Computed values

RhCaO6I [P312], on the lattice of BaRhO6I by DFT (LDA) (remark: doubtful) => mean electronic relative permittivity 5.397, long-wavelength refractive index (mean over directions) 2.323
ordered In0.25Al0.75N [P3m1], +1.6% biaxial strain in the (0001) plane by DFT (r2SCAN) => lattice constant a 3.254 Å, lattice constant c 10.37 Å, density 4.396 g/cm³, mean distance to the nearest neighbour 1.915 Å, shortest distance from In to its first shell of neighbours 2.076 Å, longest distance from In to its first shell of neighbours 2.203 Å
CrAs2 [Pnnm] by DFT-PBEsol (remark: not the ground state) => volume 16.7 Å³/atom
ordered In0.5Al0.5N [P3m1], +1.5% uniaxial strain along [0001], other dimensions held by vdW-DF-cx => hole mass (harmonic mean over directions) 0.384 m_e
ordered Hg0.75Zn0.25Se0.25Te0.75 [Pmm2], +2.4% biaxial strain in the (001) plane, other dimensions held by PET-OMAD-S (machine-learned potential) => energy relative to the unstrained cell 9.972 meV/atom, mean in-plane stress, positive in tension 2.014 GPa
NiTiSi4 [R-3m] by DFT (r2SCAN) => formation energy -0.35 eV/atom
BaPbNb2N2O4 [I4mm] by DD-RSH-CAM => computed band gap 2.75 eV
CrVC [P3m1], on the lattice of HfCrC by rMS-RPBEl => density of states within about 0.2 eV of the Fermi level 0.666 states/eV per atom, mean Fermi velocity 2.681 10⁵ m/s
B3PAsSb [Cm] by DFT-PBEsol => hole mass (harmonic mean over directions) 0.252 m_e, shear modulus (Hill average) 118.9 GPa, Young's modulus (Hill average) 275.9 GPa, Poisson's ratio (Hill average) 0.161, Vickers hardness (empirical estimate) 17.95 GPa
HfO2 (hafnium(IV) oxide) [Pca21], -3% biaxial strain in the (001) plane by rMGGAC => computed smallest direct gap 5.062 eV; vs measured: unstrained HfO2 (phase not stated): smallest direct gap = 5.9 eV
Al3AuCa3Ge2 [P-62m] by DFT (r2SCAN) (remark: doubtful) => resistivity from phonons at 300 K (in the basal plane) 46.33 μΩ cm, resistivity from phonons at 300 K (along c) 50.68 μΩ cm, electron-phonon coupling constant λ 0.162, electrons' mean free path at 300 K 17.10 nm
Mg2PN3 [Cmc21], +2% biaxial strain in the (100) plane, other dimensions held by DD-r2SCANH => computed smallest direct gap 6.656 eV